DFT results

crystal, symmetry, system, theory, remark, result
monoclinic Ga2O3, -, "N–Li defect pair (N(O)–Li(Ga)), charge +1, spin 1, on the Ga site with 4 O at a mean 1.84 Å and the O site with 3 Ga at a mean 1.91 Å, about C1 symmetry, nucleus: Ga with 5 O at 1.92 to 2.04 Å and 1 N at 2.20 Å, 2.2 Å from the atom with the most spin", DD-PBE0 on HSE06 geometries, "the sign means little, as η is near 1", quadrupole coupling eQVzz/h of ⁶⁹Ga 17.2 MHz
wurtzite GaN, P63mc, "Sn on Ga's site next to a vacancy of Ga, charge 0, spin 1, about Cs symmetry, nucleus: Ga with 4 N at 1.93 to 1.95 Å, 1.93 Å from the atom with the most spin, mean of 2 alike", DD-PBE0 on HSE06 geometries, -, quadrupole coupling eQVzz/h of ⁶⁹Ga 11.0 MHz; net spin on the atom (in its Voronoi cell) -0.004 electrons